DFT results

HSE06+D3(BJ) + transition-state theory with a kT/h prefactor predicts that an S vacancy near the a-Al₂O₃/monolayer-MoS₂ interface (1.5 Å into the monolayer MoS2 from interface 1, total charge +1, reaction: H in the S vacancy → the vacancy + H on a nearby anion) (remark: one path at one site in one model; an end point may not be fully relaxed; the path dips below its end; not checked against measurements) has a log10 k_−1 (k_−1 in s⁻¹, reverse step, ZPE-corrected) at 125 °C of -17.8 and a log10 k_−1 (k_−1 in s⁻¹, reverse step, ZPE-corrected) at 400 °C of -5.0.

ωB97M-V//r²SCAN+rVV10 gives the reaction Sc(CH3)2* + F* → Sc vacancy + ScF(CH3)2(g) at a top Sc atom (originally bonded to 5 F) on ScF₃(100) surface at its five-coordinated site (1.62 nm² surface cell) (remark: not checked against measurements; the vacancy's form may be peculiar to r2SCAN+rVV10) an etch product desorption energy of 4.44 eV.